Computed values

At the HSE06 level, Pd at the Al position (Pd(Al)) in alpha-Al₂O₃ (charge -1, spin 1, about C3 symmetry, nucleus: Al with 6 O at 1.79 to 2.01 Å, 3.22 Å from the atom with the most spin, mean of 3 alike) (remark: the isotropic part lacks core polarization) shows an isotropic hyperfine parameter a for ²⁷Al of -1.60 MHz and a b(²⁷Al) = (A∥ − A_iso)/2 of 0.45 MHz.
According to r2SCAN with semicore states, an O atom (bonded to 3 Ga at 1.81 to 1.88 Å) in a-Ga-Zn-O (cation ratio Ga:Zn = 2:1) (defect-free, melt-quenched sample 4) (remark: such values missed their lab check; a learned potential made the glass) has a ¹⁷O C_Q of 5.06 MHz.
At the r2SCAN on r2SCAN+rVV10 geometries level, γ-InSe (R3m) with 2 % of the Se atoms substituted by Cl, i.e. 3.4×10²⁰ Cl per cm³ (layered bulk crystal, neutral dopants repeated periodically, site touching 3 In in the upper half of its layer along z, lattice constants of the undoped crystal (r2SCAN+rVV10), SOC excluded) (remark: the same calculation in HSE06 missed its lab check; the sampled k-points may miss some valleys) shows a blue shift of the absorption edge of the undoped host at the same electron concentration in jellium of 0.826 eV, an electron optical mass in the jellium-doped pure host at equal carrier density of 0.314 m₀ and an unscreened Drude plasma energy with the dopants replaced by jellium at the same free-electron density of 1.22 eV.
According to r2SCAN + T-matrix and Boltzmann transport, Mn on Ga's site in zinc-blende GaSb (F-43m) (charge -1, 5 unpaired electrons, no free-carrier scattering, 1e20 defects/cm³) (remark: this method missed its lab check on dopants that give free carriers; the defect's scattering is probably a little low; leaves out scattering by the defect's spin or reorientation) has a thermal conductivity (lattice part, 200 K) of 31.1 W m-1 K-1, a thermal conductivity (lattice part, 400 K) of 17.3 W m-1 K-1 and a thermal conductivity (lattice part, 600 K) of 11.8 W m-1 K-1.
According to r2SCAN, an O atom (bonded to 3 In and 1 Zn; to 3 In without the defect; 3.83 Å from the defect) at interstitial H (charge -1; as a hydroxyl; nearest metals In at 2.6 Å, In at 3.0 Å, In at 3.0 Å, In at 3.3 Å and In at 3.3 Å) in a-In-Zn-O (cation ratio In:Zn = 5:1) (remark: not checked against measurements; a learned potential made the glass; the structure isn't a minimum in HSE06; it may ionize in a larger cell; metals trap two of the electrons, and in HSE06 such forms are almost never as stable as charge +1; includes a lasting rearrangement of the glass; without the cell's charged background, about 0.2 eV higher per unit of positive charge; with the core hole its sign may differ) has an initial-state O 1s core-level binding energy shift relative to the O average in the defect-free film of 0.62 eV and an initial-state contribution to the O 1s binding energy shift, referenced to the same atom with no defect present of 0.83 eV.
According to rev-vdW-DF2, HCl/Si-terminated NiSi₂(111) with an Cl precoverage of 8.7 nm⁻² (periodic surface cell of 1.15 square nanometres) (remark: this method missed its lab check on clean surfaces; the surface itself rearranges) has a ΔE_ads (negative for stable adsorption) of -0.17 eV and an adsorption energy difference from the bare surface (positive if weaker) of 0.03 eV.
At the HSE06 ΔSCF on r2SCAN+rVV10 geometries level, an O atom (in CH3O3S; bonded to S, and to Cu of the surface) of reacted MeSO3H (split into CH3O3S (on Cu) and H (on O)) on bare Cu2O(111) (coverage 0.81 per nm²) (remark: its lab check passed, but had no case like this; another termination may be more stable; the surface is metastable, as it has a lower form; includes a rearrangement of the slab; other products may be lower) shows an O 1s BE (vs. E_vac of the adsorbate-free surface, one-point calibration to experiment) of 537.08 eV and an O 1s chemical shift referenced to the substrate's own O 1s line of 1.41 eV.
According to transition-state theory on r2SCAN+rVV10, the etch step (*O)3SiF + CF4(g) → (*O)2SiF2 + *OCF3 (CF4 breaking the Si-O back bond) on noncrystalline SiO₂ surface with 4.1 OH per 100 Å² (site: Si, initial bonds: F 1.58 Å, O 1.60 Å, O 1.61 Å, O 1.63 Å, bond broken: 1.63 Å, cell area: 1.45 nm²) (remark: this method missed its lab check on barriers; one patch of a glass that a learned potential made; one site of one small amorphous model; the reference surface relaxed to a lower form; the surface is metastable, as it has a lower form) has a base-10 logarithm of the reaction rate in s⁻¹ per unoccupied site, starting from the gaseous reactant at 1 Torr and 25 °C of -43.3, a base-10 logarithm of the reaction rate in s⁻¹ per unoccupied site, starting from the gaseous reactant at 1 Torr and 250 °C of -23.7, a base-10 logarithm of the reaction rate in s⁻¹ per unoccupied site, starting from the gaseous reactant at 1 Torr and 600 °C of -13.1, a log base 10 of the per-second reaction rate constant of the adsorbed species at 25 °C of -38.8, a log base 10 of the per-second reaction rate constant of the adsorbed species at 250 °C of -17.0 and a log base 10 of the per-second reaction rate constant of the adsorbed species at 600 °C of -5.4.
According to optB86b-vdW on r2SCAN geometries, dissolved Ir in Ni3Si (Pm-3m) (rich limits set by the pure elements or spontaneous vacancies, ignoring other compounds) (remark: the same calculation in r2SCAN missed its lab check) has an activation energy for Ni-vacancy-mediated diffusion at equilibrium under Ni-rich conditions, referenced to the most stable site of 2.62 eV and a Si-rich equilibrium activation enthalpy of diffusion via V_Ni, with its most stable site as the zero of energy of 2.02 eV.
According to ωB97X-V, the product complex for the gas-phase ligand-exchange reaction WH₂(O)F₂ + BH₃ → WH₃(O)F + BH₂F (spin-zero state) has a Hirshfeld charge of the first reactant fragment of -0.04 e.
According to optB86b-vdW on r2SCAN geometries, Hf on Ti's site in TiN (Fm-3m) (remark: not checked against measurements) has a solution energy of Hf relative to bulk Hf and bulk Ti of 0.39 eV.
At the DD-r2SCAN + one-dimensional multiphonon theory with HSE06 coupling level, Ni at the Y position (Ni(Y)) in cubic Y₂O₃ (at the Y site with 6 O neighbors (average distance 2.28 Å), spin moment 2 μB in the -1 charge state and 1 μB in the -2 charge state, with the -1 charge state in a metastable structure) (remark: one vibration describes it poorly; a real capture probably passes through an excited state; such values missed their lab check badly, and real capture can be far faster) shows an electron-capture cross section of the -1 charge state at room temperature, direct multiphonon process of 2.1e-18 cm².
At the PBE0-D3(BJ)//ωB97X-D3(BJ) level, the gas-phase ion-pair formation e⁻ + MgCp(tBu) → MgCp⁻ + tBu⁺ + e⁻ (remark: not checked against measurements) shows a thermodynamic energy threshold E_thr at 0 K of 7.74 eV.
According to TASK on r2SCAN+rVV10 geometries, an orthorhombic (Pca2_1) ZrO₂(001) ferroelectric capacitor with Ti-terminated TiN(111) electrodes at zero bias (8 cation planes thick, rock-salt TiN strained to fit the film, abrupt single-domain model, polarization counted from cubic fluorite, with 1/2 O added for each outermost cation at its top interface) (remark: not checked against measurements; a band edge is near the Fermi level in r2SCAN+rVV10, so carriers may spill into the film; electrons in the film probably pin an interface's barrier) has a polarisation-induced change in mean electron barrier Δφn (both interfaces, up state minus down state) of 0.35 eV.
At the binary-encounter-Bethe (BEB) theory on G0W0 levels//ωB97X-D3(BJ) level, gaseous PhNHMe (name: N-methylaniline) (remark: not checked against measurements) shows an ionization rate constant Kiz for Maxwellian electrons at Te = 2 eV of 9.1e-16 m³/s, an ionization rate constant Kiz for Maxwellian electrons at Te = 3 eV of 5.6e-15 m³/s, an ionization rate constant Kiz for Maxwellian electrons at Te = 5 eV of 3.1e-14 m³/s and an ionization rate constant Kiz for Maxwellian electrons at Te = 10 eV of 1.5e-13 m³/s.
According to RPBE, a regular Si-O bond near the HfO₂/Si(001) interface (0.1 Å into the Si from interface 2, the lower (001) face of Si against HfO2, total charge 0, reaction: Si-O + H2 → Si-H + H-O) (remark: one path at one site in one model; not checked against measurements) has an initial-state energy on the reaction path, measured from the bare neutral site and isolated H₂ of 0.55 eV and an energy at the top of the minimum-energy path relative to the unreacted neutral site and isolated H₂ of 2.80 eV.
According to r2SCAN+rVV10, antipolar orthorhombic Pbca HfO₂ with an yttrium cation fraction of 6.25% and a compensating oxygen-vacancy concentration of 1.56% of O sites (film constrained in plane to the (001) net of the polar phase, biaxially strained by 0%, own lowest-energy orientation, alloy modeled by one Hf₃₀Y₂O₆₃ SQS) has an average QTAIM atomic charge of Y of 2.25 e, an average QTAIM atomic charge of Hf of 2.73 e and an average QTAIM atomic charge of O of -1.37 e.
According to r2SCAN+rVV10//rev-vdW-DF2, Si₃H₈* + F* → SiH₃SiH₂SiH₂* + HF* on Mo/Si-terminated tetragonal MoSi₂(110) (remark: the same calculation in rev-vdW-DF2 missed its lab check; an adsorbate has partly split) has an activation energy relative to the separately adsorbed reactants of 1.36 eV.
According to r2SCAN+rVV10, the reaction Si-N + H2 → Si-H + H-N of one molecule with one Si-N bond in glassy Si₄O₅N₂ (at one 1.8 Å bond picked for a low transition state, with the attacked Si bonded to 3 N and 1 O, and the leaving N to 3 Si at angles of 88° and 129° to the bond, with the molecule beside it, before it reacts) (remark: a learned potential made the glass) has a distance of the departing nitrogen atom from the attacked silicon atom of 1.80 Å, a distance of the molecule's attacking hydrogen atom from the attacked silicon atom of 4.94 Å, a H(attacking)–H(transferred) distance of 0.75 Å and a r(leaving N···transferred H) of 4.16 Å.
According to ωB97X-D3(BJ), the gas-phase formation of NbClI₄ and BCl₂I from NbI₅ and BCl₃ via ligand exchange has a Nb–I interatomic distance for the bond that reacts in the first reactant of 2.60 Å, a MBO(Nb–I) for the reacting bond in the first reactant of 1.27, a Hirshfeld atomic charge on niobium in reactant 1 of 0.46 e, a separation between the B and Cl atoms of the second reactant's reacting bond of 1.74 Å, a Mayer bond order of the reacting B-Cl bond in the second reactant of 1.33 and a net atomic charge of B in the second reactant from Hirshfeld analysis of 0.16 e.
At the r2SCAN level, an O atom (bonded to 4 In; 2.85 Å from the defect) at an O vacancy (charge 0; the missing O was bonded to 2 In and 1 Ga; nearest metals In at 1.6 Å, Ga at 1.7 Å, In at 2.6 Å, In at 3.3 Å and In at 3.6 Å) in a-In-Ga-O (cation ratio In:Ga = 2:1) (remark: not checked against measurements; a learned potential made the glass; with the core hole its sign may differ) shows an initial-state O 1s core-level binding energy shift relative to the O average in the defect-free film of 0.69 eV and an initial-state contribution to the O 1s binding energy shift, referenced to the same atom with no defect present of 0.00 eV.
At the r2SCAN with semicore states level, an O atom (bonded to 4 In at 2.09 to 2.60 Å) in non-crystalline In–Ga–Zn oxide with [In]:[Ga]:[Zn] = 10:1:1 (defect-free, melt-quenched sample 6) (remark: such values missed their lab check; a learned potential made the glass) shows a ¹⁷O C_Q of -2.19 MHz.
According to r2SCAN, an In atom (bonded to 5 O and 1 H; to 5 O without the defect; 2.00 Å from the defect) at an O vacancy holding one H (charge +1; as H on metal; the missing O was bonded to 1 In and 2 Ga; nearest metals Ga at 1.9 Å, In at 2.1 Å, Ga at 2.4 Å, Zn at 2.8 Å and In at 3.6 Å) in non-crystalline In–Ga–Zn oxide with [In]:[Ga]:[Zn] = 1:2:1 (remark: not checked against measurements; a learned potential made the glass; without the cell's charged background, about 0.2 eV higher per unit of positive charge; with the core hole its sign may differ) has an initial-state In 1s core-level binding energy shift relative to the In average in the defect-free film of 0.87 eV and an initial-state contribution to the In 1s binding energy shift, referenced to the same atom with no defect present of 0.47 eV.
According to r2SCAN ΔSCF on r2SCAN+rVV10 geometries, a C atom (in C4H11NSi; bonded to 2 H, N and C; one of 2 alike) of reacted SiH3(NEt2) (split into C4H11NSi (on O and Ru) and 2 × H (on Ru)) on (2×2)-O/Ru(0001) (0.25 ML, hcp hollow) (adsorbed at an areal density of 0.99/nm²) (remark: not checked against measurements; other products may be lower) has a core-level C 1s binding-energy shift (relative to C bonded to 2 H, N and C in gaseous SiH3(NEt2), after adding the adsorbate-free surface's work function) of -0.85 eV, an initial-state part of the C 1s shift (relative to C bonded to 2 H, N and C in gaseous SiH3(NEt2), after adding the adsorbate-free surface's work function) of 1.36 eV and a final-state (screening) part of the C 1s shift (relative to C bonded to 2 H, N and C in gaseous SiH3(NEt2), after adding the adsorbate-free surface's work function) of -2.21 eV.